Simulation summary

Q: What does GGA-PBEsol give for trigonal intermetallic V₂Mo (P-3m1)?
A: The intrinsic resistivity at 300 K is 14.6 uOhm cm.